Simulation summary

Crystal & Space group & Method & Remark & ΔH$_f$ [eV per atom] \\
\hline
Au$_2$ThNa$_2$Se$_4$ & C2/m & PET-MAD-S 1.6 (machine-learned potential) & - & -1.16 \\
MoHfS$_3$Te & P3m1 & r²SCAN+D3(BJ) & - & -1.00 \\
Lu2AsTe & R3m & r2SCAN & - & -1.54 \\
PbZr$_2$Y$_2$Sb & Imma & r2SCAN & - & -0.78 \\
Pd3Nb2O8 & P-1 & r2SCAN & - & -1.67 \\
LuPdSi & P63/mmc & LDA & doubtful: it includes the strain energy of another functional's geometry & -0.93 \\
InGaAlBSb4 & Pm & LDA & - & 0.13 \\
BiGaK$_2$O$_4$ & P2/m & PBEsol & - & -1.46 \\